First-principles data

[GGA-PBEsol] CuAlTe₂ (P3m1), (0001)-plane biaxial strain: -1%: strain energy = 1.997 meV per atom, mean in-plane stress (negative in compression) = -1.142 GPa
[GGA-PBE] Pt₂GeSi (Pmn2₁), uniaxial strain ∥ [010]: -0.75%: near-Fermi-level density of states (DOS, window half-width ≈ 0.2 eV) = 0.228 states/eV per atom
[GGA-PBE] TiNb₂N₃ (I4/mmm), uniaxial strain ∥ [110]: -1%: near-Fermi-level density of states (DOS, window half-width ≈ 0.2 eV) = 0.467 states/eV per atom, strain energy = 2.217 meV per atom, uniaxial stress σ (positive in tension) = -6.583 GPa
[GGA-PBEsol] MnFe₂Pd₃Ni₆ (Pm), uniaxial strain ∥ [001]: -1.5%: near-Fermi-level density of states (DOS, window half-width ≈ 0.4 eV) = 0.778 states/eV per atom, spin polarization near EF = -39.99 %, largest single-site spin moment (m_max) = 3.425 μ_B, strain energy = 1.746 meV per atom, uniaxial stress σ (positive in tension) = -3.127 GPa